Simulation summary

Formula  System  Method  Remark  Result
clean (111) surface of copper  I atom (bonded to 3 Cu of the surface) of reacted SiH2I2 (split into H2ISi (on Cu) and I (on Cu)), coverage 1.14 per nm²  r2SCAN ΔSCF on r2SCAN+rVV10 geometries  not checked against measurements; other products may be lower  core-level I 3d5/2 binding-energy shift (relative to I bonded to Si in gaseous SiH2I2, after adding the adsorbate-free surface's work function) -2.40 eV; initial-state part of the I 3d5/2 shift (relative to I bonded to Si in gaseous SiH2I2, after adding the adsorbate-free surface's work function) 0.55 eV; final-state (screening) part of the I 3d5/2 shift (relative to I bonded to Si in gaseous SiH2I2, after adding the adsorbate-free surface's work function) -2.95 eV
random bcc W₀.₅Mo₀.₅ at a shear displacement of b/2 on the (110) plane (b = 1/2[11̄1])  without segregation  DFT-r2SCAN  rough  expansion normal to the fault 0.19 Å